DFT results

Crystal	Case	Theory	Remark	Result
a parallel bilayer of SnS2 on H-MoTe2 in AbA CaB stacking	sites lettered from the bottom, anions in capitals, strained to a common lattice	rev-vdW-DF2	not checked against measurements; rough, as the gap is nearly or fully closed; sensitive to the choice of valence shells	energy relative to AbA BcA stacking 33.21 meV per unit cell; interlayer spacing between the facing atomic planes 3.261 Å
parallel bilayer of CdI2-type ZnCl2 on H-MoTe2 with its upper layer shifted 1/6 of the cell's long diagonal from AbA AbC stacking	sites lettered from the bottom, anions in capitals, strained to a common lattice, AbA BcA is at 1/3	r²SCAN+rVV10	not checked against measurements	energy relative to AbA BcA stacking 34.15 meV per unit cell; interlayer spacing between the facing atomic planes 3.736 Å; electrostatic potential step (vacuum above minus below) 96.5 mV
parallel bilayer of PtS2 on H-MoTe2 in AbA CaB stacking	sites labeled bottom to top, uppercase for anions and lowercase for cations, strained to the same lattice parameter	optB86b-vdW	not checked against measurements; sensitive to the choice of valence shells	energy relative to AbA BcA stacking 22.43 meV per unit cell; interlayer spacing between the facing atomic planes 3.157 Å
parallel bilayer of HfS2 on H-MoTe2 in AbA CaB stacking	sites labeled bottom to top, uppercase for anions and lowercase for cations, strained to the same lattice parameter	DFT-LDA	not checked against measurements; rough, as the gap is nearly or fully closed	energy relative to AbA BcA stacking 46.80 meV per unit cell; interlayer spacing between the facing atomic planes 3.214 Å; electrostatic potential step (vacuum above minus below) -338.2 mV; interlayer shear mode of rigid layers 8.0 cm-1; interlayer breathing mode of rigid layers 27.1 cm-1